First-principles data

PtSe (platinum selenide) [#131], arsenic on the selenium site, sublattice concentration 1/16
functional: r2SCAN
density of states within about 0.4 eV of the Fermi level: 0.393 states/eV per atom

In2GaSb3 (indium gallium antimonide) [#156]
functional: r2SCAN
lattice constant a: 4.537 Å
lattice constant c: 11.15 Å

TiSiGe [F222], (110) surface, 6.3 Å film
functional: PBEsol
work function: 4.7 eV

Pt-Au compound Pt3Au [#221]
functional: PBEsol
volume: 15 Å³/atom

CdNiSe2 (cadmium nickel selenide) [#160], (11-20) face, 8.2 Å thick layer
functional: PBEsol
density of states within about 0.2 eV of the Fermi level: 0.779 states/eV per atom
spin polarisation near the Fermi level: 10.90 %
largest spin moment on one atom: 0.310 μB

marcasite-type OsP2 (010), 17.7 Å thick layer
functional: PBEsol
theoretical smallest direct gap: 0.658 eV

Cs2O (cesium oxide), film with its surfaces parallel to the (11-20) planes, thickness of about 8 Å, with substitution of the outermost Cs by K
functional: PBE
electron affinity: 1.4 eV

B33 NiHf (001) [#63], 8.1 Å thick layer
functional: PBE
mean distance to the nearest neighbour: 2.573 Å
distance between the film's outermost nuclei: 5.992 Å
shortest distance between two atoms: 2.559 Å

NiNbO4 (nickel niobium oxide) [#13], (001) face, 5.0 Å thick layer
functional: HSE06
net moment: 0.2 μB/atom

Ca4Hf3SnO12 [P-1]
functional: LDA
volume: 12 Å³/atom

K2S3 (potassium sulfide) [#36], (100) face, 7.1 Å thick layer
functional: revPBE
ionization energy: 4.5 eV

GeBi2Te4 [R3m], under -1.5% of biaxial strain in the (0001) plane (on the ordered crystal's own axes)
functional: rVV10
theoretical widest gap near the Fermi level: 0.315 eV
theoretical gap between filled and empty levels: 0.315 eV
measured: unstrained GeBi2Te4 (R-3m): band gap 0.2 eV (0 K)